Simulation summary

When Al$_4$CoNi$_2$W (P4/mmm, tetragonal) is calculated with r²SCAN, the density ρ is 7.641 g/cm³, the avg. NN distance r$_{NN}$ is 2.527 Å, the lattice parameter along the a axis is 3.872 Å, the unit-cell parameter c is 6.784 Å and the W-site bond length averaged over the 12 nearest neighbours is 2.696 Å.
We ran r²SCAN on CuIn$_5$Ni$_4$ (P3m1, trigonal) and found that its density ρ is 8.557 g/cm³, its avg. NN distance r$_{NN}$ is 2.592 Å, its lattice parameter along the a axis is 3.151 Å, its unit-cell parameter c is 19.68 Å and its Ni-site bond length averaged over the 12 nearest neighbours is 2.878 Å.
We ran r2SCAN+D3(BJ) on I$_4$ORbV (C2/m, monoclinic) and found that its density ρ is 4.794 g/cm³, its avg. NN distance r$_{NN}$ is 2.629 Å, its lattice parameter along the a axis is 15.12 Å, its lattice parameter b is 3.596 Å, its unit-cell parameter c is 8.804 Å and its β (conventional cell) is 107.2 degrees.
When CuN$_4$Sr$_8$ (R$\bar{3}$m, rhombohedral) is calculated with r²SCAN, the density ρ is 3.697 g/cm³, the avg. NN distance r$_{NN}$ is 2.648 Å, the lattice parameter along the a axis is 7.707 Å, the unit-cell parameter c is 21.50 Å and the Cu-site bond length averaged over the 6 nearest neighbours is 3.139 Å.
When C$_4$H$_9$NO$_4$Te (Pc, monoclinic) is calculated with HSE06+D3, the density ρ is 2.199 g/cm³, the avg. NN distance r$_{NN}$ is 1.162 Å, the lattice parameter along the a axis is 7.654 Å, the lattice parameter b is 4.962 Å, the unit-cell parameter c is 11.67 Å and the β (conventional cell) is 116.4 degrees.
When K3AlF6 (I4/mmm) is calculated with HSE06, the density ρ is 2.490 g/cm³, the avg. NN distance r$_{NN}$ is 2.040 Å, the lattice parameter along the a axis is 6.248 Å, the unit-cell parameter c is 8.825 Å and the K-site bond distance averaged over the first neighbor shell is 2.568 Å.
When SrVB4 (P6/mmm) is calculated with r²SCAN, the density ρ is 4.854 g/cm³, the avg. NN distance r$_{NN}$ is 2.052 Å, the lattice parameter along the a axis is 3.064 Å, the unit-cell parameter c is 7.652 Å and the V-site bond length averaged over the 12 nearest neighbours is 2.327 Å.
When Cu5Ni4 (I4/mmm) is calculated with PBEsol, the density ρ is 9.393 g/cm³, the avg. NN distance r$_{NN}$ is 2.474 Å, the lattice parameter along the a axis is 7.460 Å, the unit-cell parameter c is 3.510 Å and the Cu-site bond length averaged over the 12 nearest neighbours is 2.487 Å.
We ran HSE06 on Al4AsSb3 (Amm2) and found that its density ρ is 4.114 g/cm³ and its avg. NN distance r$_{NN}$ is 2.573 Å.
When FeCo5Mg2 (I4/mmm) is calculated with PBEsol, the density ρ is 6.858 g/cm³, the avg. NN distance r$_{NN}$ is 2.448 Å, the lattice parameter along the a axis is 3.994 Å, the unit-cell parameter c is 12.12 Å and the Mg-site bond length averaged over the 14 nearest neighbours is 2.748 Å.
We ran PBEsol on Au$_2$FeIn (Pmmm, orthorhombic) and found that its density ρ is 14.16 g/cm³, its avg. NN distance r$_{NN}$ is 2.842 Å, its lattice parameter along the a axis is 3.989 Å, its lattice parameter b is 4.048 Å, its unit-cell parameter c is 4.099 Å and its Fe-site bond length averaged over the 12 nearest neighbours is 2.861 Å.
When Hf5CrCo4 (P4/mmm) is calculated with r²SCAN, the density ρ is 12.13 g/cm³, the avg. NN distance r$_{NN}$ is 2.748 Å, the lattice parameter along the a axis is 3.166 Å, the unit-cell parameter c is 16.12 Å and the Cr-site bond length averaged over the 8 nearest neighbours is 2.806 Å.